{"compound": "hexagonal Ta3AlC2", "space_group": "P63/mmc, #194", "system": "-1.5% (0001) biaxial strain", "method": "PET-OMAD-S (machine-learned potential)", "strain energy E_s [meV atom⁻¹]": 6.973, "mean biaxial stress (tension positive) [GPa]": -5.986}
{"compound": "A15 Ta3Sn", "system": "+2.4% (001) biaxial strain, out-of-plane dimension fixed", "method": "MACE-MPA-0 (machine-learned potential)", "strain energy E_s [meV atom⁻¹]": 25.74, "mean biaxial stress (tension positive) [GPa]": 8.662}